Within ωB97X-D3(BJ), gaseous AsHBr2 (name: dibromoarsine) is found to have a ZPE correction of 0.279 eV.